Calculated properties

Task: estimate the r2SCAN result for an O atom (neighbours Zn at 1.87 Å (which has 3 O), In at 2.15 Å (5 O), In at 2.20 Å (6 O); 2.97 Å from the defect) at an O vacancy with one H 3.0 Å away (charge 0; as H on metal; the missing O was bonded to 2 Ga and 1 Zn; the metals nearest to the vacant site are Zn at 2.1 Å, In at 2.1 Å, In at 2.5 Å, Ga at 3.2 Å and Ga at 3.6 Å) in a-InGaZnO (In:Ga:Zn = 2:3:1) (remark: not checked against measurements; a learned potential made the glass; this form is never the stable one in HSE06).
Answer: ¹⁷O isotropic hyperfine coupling constant -88.0 MHz, smallest-magnitude ¹⁷O A-tensor principal component -70.0 MHz, ¹⁷O HFC tensor principal value of intermediate magnitude -71.0 MHz and oxygen-17 principal hyperfine parameter A of largest magnitude -124 MHz

Q: What does HSE06 on r2SCAN geometries give for an O atom (neighbours Ga at 1.86 Å (which has 4 O), Ga at 1.87 Å (3 O), Ga at 2.04 Å (4 O); 2.04 Å from the defect) at an O vacancy holding one H (charge 0; as H on metal; the missing O was bonded to 2 Ga and 1 Zn; nearest metals Ga at 1.7 Å, Zn at 2.0 Å, Ga at 2.3 Å, Zn at 3.0 Å and Zn at 3.4 Å) in low-density amorphous InGaZnO4 (5.24 g/cm³) (remark: not checked against measurements; a learned potential made the glass; it may ionize in a larger cell; this form is never the stable one in HSE06)?
A: The ¹⁷O isotropic hyperfine coupling constant is -49.1 MHz, the smallest-magnitude ¹⁷O A-tensor principal component is -36.3 MHz, the ¹⁷O HFC tensor principal value of intermediate magnitude is -36.8 MHz and the oxygen-17 principal hyperfine parameter A of largest magnitude is -74.3 MHz.

Q: What does r2SCAN give for an O atom (neighbours Ga at 1.91 Å (which has 3 O), Ga at 1.92 Å (4 O), Zn at 2.03 Å (5 O), Zn at 2.07 Å (4 O); 3.08 Å from the defect) at an O vacancy holding one H (charge 0; as H on metal; the missing O was bonded to 3 Ga; nearest metals Ga at 1.7 Å, Ga at 1.9 Å, Ga at 2.3 Å, Zn at 3.4 Å and Zn at 3.7 Å) in amorphous Ga-Zn oxide (Ga:Zn = 1:2) (remark: not checked against measurements; a learned potential made the glass; it may ionize in a larger cell; this form is never the stable one in HSE06)?
A: The ¹⁷O isotropic hyperfine coupling constant is -96.0 MHz, the smallest-magnitude ¹⁷O A-tensor principal component is -91.0 MHz, the ¹⁷O HFC tensor principal value of intermediate magnitude is -91.0 MHz and the oxygen-17 principal hyperfine parameter A of largest magnitude is -106 MHz.